When TiCuGa2 (Cmcm) (on the lattice of ScCuGa2) is calculated with DFT (PBEsol), the elastic-constant Debye temperature T_D is 318.0 K. When RuCo4Ni5 (P3m1) is calculated with r2SCAN meta-GGA, the calculated energy band gap is 0.0 eV.